Crystal	Symmetry	Case	Theory	Result
monoclinic AuTaSe	P21/m	spin-paired calculation	r2SCAN+rVV10	density 12.78 g/cm³; cohesive energy 5.42 eV/atom; states at Fermi level 0.472 per eV per atom
monoclinic Ag3NiNbO5	P2/c	-	r2SCAN+U	density 6.73 g/cm³; energy above competing phases 7 meV/atom
AlSbO4	Cmmm	-	AFQMC on cohesion (against r2SCAN)	correction by AFQMC to the cohesive energy 0.01 eV per atom
orthorhombic SnIr2O6	Cmmm	-	r2SCAN+rVV10	volume 11 Å³ per atom